formula & case & theory & calculated bandgap energy [eV] \\
\hline
SrPd5Bi2 & (001) film, about 12 Å thick (on the ordered crystal's own axes), with As for the outermost Bi & HSE06 & 0.00 \\